| compound | space group | system | method | remark | ΔE_f [eV/atom] |
|---|---|---|---|---|---|
| Sr2HfZrO6 | P4/mbm | - | DFT (PBE) | - | -3.34 |
| BaSrHf2O6 | Fm-3m | - | DFT (PBEsol) | doubtful | -3.39 |
| CdMnSSe | P3m1, trigonal | spins ferromagnetic | TPSS | doubtful: it includes the strain energy of another functional's geometry | -0.54 |
| Cd₂SSe | Pm, monoclinic | - | DFT (PBE) | - | -0.64 |
| Ga₂CS | P3m1, trigonal | - | DFT (PBE) | - | -0.03 |
| LaZrTaO₆ | P312, trigonal | - | DFT (r2SCAN) | doubtful: it includes the strain energy of another functional's geometry | -3.59 |
| CuSn₄ | I4/mmm, tetragonal | - | DFT (PBE) | - | 0.09 |
| GaB₂AsSb₂ | P3m1, trigonal | - | MACE-MPA-0 (machine-learned potential) | doubtful: it relaxed to a cell whose proportions differ from the given one's by over 8% | 0.26 |